Calculated properties

- tetragonal Al5Ni4Ta(110) surface in P4/mmm, 6.0 Å film: r2SCAN+rVV10 vacuum work function 4.73 eV